compound & space group & case & method & remark & calculated E_gap [eV] & experimental value \\
\hline
trigonal ordered Mg0.5Zn0.5S0.5Se0.5 & P3m1 & - & HSE06@PBE & - & 2.93 & - \\
tetragonal LaMnZn2 & P4/mmm & AFM, alternating (001) planes & PW91 & - & 0.00 & - \\
Hg2SSe & Amm2 & - & r²SCAN & - & 0.00 & - \\
orthorhombic ordered Ba0.5Sr0.5Zr0.5Ti0.5O3 & Pmm2 & (001) plane strained biaxially by +3% & HSEsol & - & 3.70 & - \\
tetragonal LuNbO4 & P-4m2 & - & HSE03 & - & 2.69 & - \\
LaLuSc2O6 & P-3m1 & -0.5% biaxial strain in the (0001) plane & HSE06 & - & 4.86 & - \\
trigonal SnGe4C & P3m1 & - & rSCAN & - & 0.00 & - \\
trigonal Sb2GaN3 & P3m1 & - & PW91 & - & 0.00 & - \\
orthorhombic Re3B & Cmcm & (001) plane strained biaxially by -1.5% & r²SCAN & - & 0.00 & unstrained Re3B (Cmcm): band gap 0 eV (a metal, no gap) \\
rhombohedral ordered In0.6Ga0.4P0.4As0.6 & R3m & - & r²SCAN & - & 0.49 & - \\
orthorhombic ordered TiPdGe0.5Si0.5 & Pmn21 & - & revTPSS & - & 0.00 & - \\
antifluorite Mg2Ge & Fm-3m & - & revPBE+D3(BJ) & doubtful: the gap is so narrow that the bands may be crossed or inverted & 0.12 & band gap 0.57 eV \\
tetragonal ordered CuGa0.5In0.5Se2 & I-4 & (001) plane strained biaxially by -2.4% & r²SCAN & - & 0.31 & - \\
tetragonal Fe2Ni3Ag3 & P4mm & - & GGA-PBEsol & - & 0.00 & - \\
hexagonal LaBaPI2 & P-6m2 & under an applied pressure of 6 GPa & rVV10 & doubtful: the gap is so narrow that the bands may be crossed or inverted & 0.02 & - \\
Ga4Se3S & P3m1 & - & GW (G₀W₀@PBE) & - & 1.92 & - \\
CsCl-type RbI & - & (001) plane strained biaxially by +2% & GGA-PBE & - & 3.18 & unstrained RbI (phase not stated): band gap 6.26 eV (10 K) \\
orthorhombic ZrWN2 & Imm2 & - & GGA-PBEsol & - & 0.00 & - \\
rhombohedral HfZr2Nb2N5 & R3m & (0001) plane strained biaxially by +0.8% & GGA-PBE & - & 0.00 & - \\
hexagonal ordered Ge1.5Si1.5N4 & P-6 & (0001) plane strained biaxially by +2.4% & r²SCAN & - & 3.14 & - \\
tetragonal CuBr2 & P4/mmm & - & r²SCAN+D4 & - & 0.00 & - \\
orthorhombic CuH2OCl & Cmcm & - & GGA-PBE & - & 1.16 & - \\
KBiHf2O6 & Amm2 & - & HSE06@PBE & - & 5.23 & - \\
ordered W0.5Mo0.5S2 & - & 2D form & GGA-PBEsol & - & 1.82 & - \\
PbSi4C3Ge2 & I-4m2 & on the lattice of SnSi4C3Ge2 & GFN1-xTB (tight binding) & - & 0.00 & - \\
cubic MnSn & P213 & with the lattice vectors of MnGe & rev-vdW-DF2 & - & 0.00 & - \\
zinc-blende CdSe & F-43m & with the lattice vectors of HgSe & HSE06 & - & 1.11 & unstrained CdSe (sphalerite, F-43m): band gap 1.7 eV (300 K, direct) \\
hexagonal CdHgAsF & P-6m2 & - & PBE+D3(BJ) & - & 0.00 & - \\
Zn2Sn3O8 & C2/m & - & HSE06@PBE & - & 3.20 & - \\
orthorhombic CaSnO3 & Amm2 & - & GW (G₀W₀@PBE) & - & 3.48 & CaSnO3 (orthorhombic perovskite): band gap 4.4 eV \\
zinc-blende GaAs & F-43m & [110]–[001] shear strain: +6.75% & PBE0@PBE & - & 1.04 & unstrained GaAs (cubic, F-43m): band gap 1.35 eV \\
cubic TlHg3 & Pm-3m & with the lattice vectors of MgHg3 & r²SCAN & - & 0.00 & - \\